Simulation summary

Crystal; Space group; Case; Theory; Remark; Result
LaTi0.75Co0.25O3; Pnma; random alloy; r²SCAN+U; -; E_f -3.41 eV per atom
(100)-oriented KSb4F13 surface; I-4, No. 82; F termination above F, Sb and F, from the bulk band edges; r²SCAN; -; electron affinity 2.83 eV
K2ThSeS2; C2/m; Th on K's site, site 2d at 0 0.5 0.5; HSE; -; "trap level Et − Ev (1−/0) 3.56 eV; trap depth Ec − Et (1−/0) 0.10 eV"
ZrSi2O6; C2/c, No. 15; hole trapped by its own lattice distortion; r²SCAN; -; "self-trapping energy 0.84 eV; energy level above the valence band maximum 2.39 eV; lattice distortion energy 1.55 eV; barrier height for site-to-site hopping 0.19 eV"
Mn3V(PO4)6; R3, No. 146; -; r²SCAN; -; V/N 12.0 Å³/atom
Zn3Se2S; Cc, No. 9; F substitutional on Se (F_Se), 4a site at (0.38, 0.25, 0.63); r²SCAN with HSE06 band edges; -; "zero-phonon transition energy for hole capture by the q = -1 defect 1.71 eV; Franck-Condon shift dFC for capture of a hole by a center of charge -1 0.68 eV; average phonon energy for hole capture in charge state -1 23 meV; lower limit of the Huang-Rhys parameter for hole capture at q = -1 29.8; crossing-point barrier for nonradiative multiphonon hole capture by the center in charge state -1 0.39 eV; PL peak position for radiative hole capture by the -1 charge state 1.03 eV"
mercury cadmium sulfide (HgCdS2); Pna21, No. 33; Li substitutional on Cd (Li_Cd), at the allowed chemical potentials that minimize its formation energy; r²SCAN+rVV10 with HSE06 band edges; -; "formation energy E_f of the defect with charge +1 for a Fermi level at the top of the valence band 0.74 eV; formation energy E_f of the defect with charge -1 for a Fermi level at the top of the valence band 1.07 eV"
(11-20)-oriented skutterudite Co2Ge3S3 surface; R-3, No. 148; Ge2S2 termination above Co4Ge2S2, from the bulk band edges; HSE; -; electron affinity 3.76 eV
zinc orthostannate (Zn2SnO4); Cmmm, No. 65; Cl substitutional on O (Cl_O), on the 4g position, fractional coordinates 0.25, 0, 0; r²SCAN with HSE06 band edges; -; "trap level Et − Ev (0/1+) 2.47 eV; trap depth Ec − Et (0/1+) 0.01 eV"
GeAs4S8; F-43m; (100) surface, ending in As2S4 over Ge; r²SCAN; -; half the trace of the surface stress tensor (tensile positive) 1.0 N/m
strontium gallium aluminum selenide (Sr2GaAlSe5); Cmc21, No. 36; Li substitutional on Sr (Li_Sr), 4a site at (0, 0.12, 0); r²SCAN+rVV10 with HSE06 band edges; further charges may be stable; "no-phonon line energy for electron trapping by the defect in charge state 0 1.74 eV; relaxation energy E_rel (electron capture, initial charge 0) 0.77 eV; mean phonon energy of the q → q − 1 electron-capture transition with q = 0 25 meV; Huang–Rhys factor (lower bound) for electron capture in the 0 charge state 30.4; classical electron capture barrier ΔEb (initial charge 0) 0.30 eV; emission maximum assuming radiative electron capture by a center of charge 0 0.97 eV"
(0001)-oriented Be2(BO3)F surface; R-3c, No. 167; a half-occupied layer of F termination above Be, from the bulk band edges; HSE; -; E_vac − E_VBM 11.18 eV
(100)-oriented intermetallic Ti6Ru7Al16 surface; Fm-3m, No. 225; 4 Al termination above 4 Al and Ti; r²SCAN; -; work function Φ 3.82 eV
tungsten molybdenum fluoride (WMoF6); R-3, No. 148; (01-12) surface, 2 F termination above WMo, from the bulk band edges; r²SCAN+U; -; electron affinity 2.39 eV
Cu2InGaS4; I-4; Sn on In's site; r²SCAN with HSE06 band edges; -; "trap level Et − Ev (0/1+) 1.25 eV; trap depth Ec − Et (0/1+) 0.42 eV; trap level Et − Ev (1−/0) 1.56 eV; trap depth Ec − Et (1−/0) 0.11 eV"
Bi2CuSbO6; P21/c, No. 14; Si substitutional on Sb (Si_Sb); r²SCAN with HSE06 band edges; further charges may be stable; "no-phonon line energy for electron trapping by the defect in charge state 0 2.19 eV; relaxation energy E_rel (electron capture, initial charge 0) 0.53 eV; mean phonon energy of the q → q − 1 electron-capture transition with q = 0 40 meV; classical electron capture barrier ΔEb (initial charge 0) 1.30 eV; emission maximum assuming radiative electron capture by a center of charge 0 1.66 eV; emission bandwidth at 300 K for electron capture by a center of charge 0 0.43 eV"